Calculations on NbReS2Se2 (No. 156) with rev-vdW-DF2 yield an average volume per atom of 19.7 Å³ per atom.
With r2SCAN, we obtain for Ge2ZrSiO6 (No. 25) an average volume per atom of 12.4 Å³ per atom.